Computed values

Q: What does DFT (r2SCAN) give for the (010) face of O7 Ti2 V2 (C2/m, No. 12) (8.6 Å thin film)?
A: The density of states within about 0.2 eV of the Fermi level is 0.385 states/eV per atom, the spin polarisation near the Fermi level is 100 % and the largest spin moment on one atom is 1.804 μB.

Q: What does r2SCAN+SOC give for a freestanding sheet of Hf2 S4 Te2 Zr1 (C2/m, No. 12) (1 layer thick)?
A: The electron affinity is 4.90 eV.

Q: What does hybrid DFT (HSE06) give for Y substituting for La in MgLa2TiO6 (P21/c) (1 in 8)?
A: The calculated widest gap near the Fermi level is 5.027 eV and the calculated gap between filled and empty levels is 5.027 eV.

Q: What does optB86b-vdW give for A15 V3Si (Pm-3n, No. 223)?
A: The density of states within about 0.4 eV of the Fermi level is 1.276 states/eV per atom.